PBEsol gives Cd4BeTe5 in R3m (+1% uniaxial strain along [0001]) a lowest optical phonon frequency at Γ (imaginary shown as negative) of 21.96 cm^-1.
HSE06 predicts that Ta2TiNb3 in R-3m (on the lattice of Ta2Nb3V) has a lowest optical phonon frequency at Γ (imaginary shown as negative) of -78.45 cm^-1.